{"compound": "Ge3Pd3Ti2W", "space_group": "Amm2", "system": "neutral V_{Ge} (next to 6 Pd, 2 Ti and 1 W), relative to the pure elements, supercell of 36 atoms", "method": "PET-MAD-S 1.6 (machine-learned potential)", "E_f [eV]": 1.53}
{"compound": "Ti3IrRh2", "space_group": "P4/mmm", "system": "(110) surface, 8.2 Å film", "method": "HSE06 hybrid DFT", "remark": "doubtful: it includes the strain energy of another functional's geometry", "surface formation energy [J/m2]": 2.10}
{"compound": "HfPdSi2", "space_group": "Pmc21", "method": "DFT (PBEsol)", "density of electronic states g(E) within roughly 0.2 eV on either side of the Fermi level [states/eV per atom]": 0.497}
{"compound": "Ba2BiTaO6", "space_group": "R-3", "system": "Zn substituting for Bi, 1 in 4", "method": "r2SCAN meta-GGA", "remark": "doubtful", "total spin moment per cell [Bohr magnetons]": 0.407, "max. atomic spin moment m_s [Bohr magnetons]": 0.021}
{"compound": "CoCu2Sc3(010) surface", "space_group": "Cmmm", "system": "d_slab = 13.4 Å", "method": "HSE06 hybrid DFT", "remark": "doubtful", "max. atomic spin moment m_s [Bohr magnetons]": 1.552}
{"compound": "Nb3Ti7", "system": "(100) slab, thickness t ≈ 13 Å (ordered-cell indices), Zr substitution at the outermost Ti sites", "method": "HISS", "vacuum work function [eV]": 3.45}
{"compound": "BaCoSi2", "space_group": "Pmmn", "system": "Y substituting for Ba, 1 in 8", "method": "r2SCAN+SOC", "substitution energy [eV]": -0.21}
{"compound": "As3Se2", "space_group": "R-3m", "method": "DFT-LDA", "density of electronic states g(E) within roughly 0.4 eV on either side of the Fermi level [states/eV per atom]": 0.421}
{"compound": "Rh7In3", "space_group": "C2/m", "system": "(100) surface, 13.7 Å film", "method": "r2SCAN meta-GGA", "mean nearest-neighbour (NN) spacing [Å]": 2.689, "height difference between the highest and lowest nuclei in the film [Å]": 12.45, "shortest nearest-neighbor distance [Å]": 2.610}
{"compound": "Hf5Te4", "space_group": "I4/m", "system": "P_{Te}, sublattice concentration 1/12", "method": "HSE06 hybrid DFT", "density of electronic states g(E) within roughly 0.4 eV on either side of the Fermi level [states/eV per atom]": 0.460}
{"compound": "BaNiP2Ti", "space_group": "I-4m2", "system": "neutral Ni_{P}, relative to the pure elements, supercell of 25 atoms", "method": "HSE06 hybrid DFT", "remark": "doubtful: it includes the strain energy of another functional's geometry", "E_f [eV]": 3.80}
{"compound": "BaNb7O9", "space_group": "P4/mmm", "system": "Cd substituting for Nb (site 1 of 3), 1 in 14", "method": "HSE06 hybrid DFT", "remark": "doubtful", "density of electronic states g(E) within roughly 0.4 eV on either side of the Fermi level [states/eV per atom]": 0.156}
{"compound": "AlAs2Ga2N(010) surface", "space_group": "Cm", "system": "d_slab = 5.6 Å", "method": "r2SCAN meta-GGA", "E_vac − E_VBM [eV]": 5.41}
{"compound": "IrSiTi", "space_group": "Pnma", "method": "DFT (PBEsol)", "density of electronic states g(E) within roughly 0.4 eV on either side of the Fermi level [states/eV per atom]": 0.641}
{"compound": "Cu3GeMg2", "space_group": "R-3m", "system": "neutral V_{Ge}, 24-atom simulation cell", "method": "mBEEF", "density of electronic states g(E) within roughly 0.4 eV on either side of the Fermi level [states/eV per atom]": 0.315}
{"compound": "O4SiZn2", "space_group": "I-42d", "system": "Te_{Zn}, sublattice concentration 1/8", "method": "DFT (PBEsol)", "calculated largest energy gap near the Fermi level [eV]": 1.467, "calculated ε(lowest unoccupied) − ε(highest occupied) [eV]": 1.178, "experiment": "undoped O4SiZn2 (willemite, R-3): band gap = 5.4 eV"}
{"compound": "KScTe4", "space_group": "P4/nbm", "method": "PET-OMat-S (machine-learned potential)", "formation energy [eV per atom]": -0.83}
{"compound": "TaVB3", "space_group": "Cmcm", "system": "(001) surface, 6.1 Å film", "method": "PET-MAD-S 1.6 (machine-learned potential)", "surface formation energy [J/m2]": 3.38}
{"compound": "TaRhAl2", "space_group": "P4/mmm", "system": "(110) surface, 4.1 Å film", "method": "SOGGA", "vacuum work function [eV]": 4.33}
{"compound": "Bi6IS11", "space_group": "Cm", "system": "two widely spaced dopants", "method": "PBEsol+D3(BJ)", "remark": "doubtful: it includes the strain energy of another functional's geometry", "pair interaction energy (negative = attractive) [eV]": -0.399}
{"compound": "Pb8Sc5Zr3", "space_group": "Cm", "method": "HSE06 hybrid DFT", "remark": "doubtful: it includes the strain energy of another functional's geometry", "formation energy [eV per atom]": -0.33}
{"compound": "Zr5RuCo4", "space_group": "P4/mmm", "system": "(110) surface, 6.7 Å film", "method": "r2SCAN+rVV10", "density of electronic states g(E) within roughly 0.2 eV on either side of the Fermi level [states/eV per atom]": 0.703, "DOS spin polarization near E_F [%]": -15.75, "max. atomic spin moment m_s [Bohr magnetons]": 1.504}
{"compound": "Al3In2P5", "space_group": "Cm", "system": "neutral In_{P} (site 5 of 5), 30-atom simulation cell", "method": "N12", "remark": "doubtful: the moment doesn't fit the electron count, so bands are partly filled on this k-mesh", "total spin moment per cell [Bohr magnetons]": 0.549, "max. atomic spin moment m_s [Bohr magnetons]": 0.086}
{"compound": "C2Cr3(0001) surface", "space_group": "R-3c", "system": "d_slab = 6.8 Å", "method": "DFT (PBEsol)", "surface formation energy [J/m2]": 3.27}
{"compound": "Al3Cu4(11-20) surface", "space_group": "R3m", "system": "d_slab = 4.1 Å", "method": "HISS", "remark": "doubtful: it includes the strain energy of another functional's geometry", "surface formation energy [J/m2]": 1.31}
{"compound": "Au2MgMn", "space_group": "Fm-3m", "method": "DFT (PBEsol)", "compression modulus [GPa]": 115}
{"compound": "CdMgS3Zn(10-10) surface", "space_group": "P63mc", "system": "d_slab = 6.9 Å", "method": "HSE03", "calculated band gap E_g [eV]": 1.12}
{"compound": "Cu4InPd7(001) surface", "space_group": "P-1", "system": "d_slab = 19.8 Å", "method": "r2SCAN+SOC", "density of electronic states g(E) within roughly 0.2 eV on either side of the Fermi level [states/eV per atom]": 0.425}
{"compound": "Ge5Si3", "space_group": "P-4m2", "system": "P_{Ge} (site 3 of 3), sublattice concentration 1/20", "method": "r2SCAN meta-GGA", "a-axis length [Å]": 3.960, "length of lattice vector c [Å]": 11.01, "mean dopant–neighbour distance over the 4 closest atoms [Å]": 2.406, "change in average atomic volume [%]": -0.655}
{"compound": "Pd7Ta", "space_group": "C2/m", "system": "neutral V_{Pd} (next to 12 Pd), 32-atom simulation cell", "method": "r2SCAN+SOC", "density of electronic states g(E) within roughly 0.4 eV on either side of the Fermi level [states/eV per atom]": 0.576}
{"compound": "Be2SSe5Zn4", "space_group": "P3m1", "system": "neutral S_{Se} (site 4 of 5), 48-atom simulation cell", "method": "HSE06 hybrid DFT", "calculated largest energy gap near the Fermi level [eV]": 2.837, "calculated ε(lowest unoccupied) − ε(highest occupied) [eV]": 2.837}
{"compound": "Zr2CuTe4", "space_group": "Fd-3m", "system": "neutral Zr-on-Cu antisite, 28-atom cell, from the pure elements", "method": "HSE06 hybrid DFT", "remark": "doubtful: it includes the strain energy of another functional's geometry", "E_f [eV]": 1.12}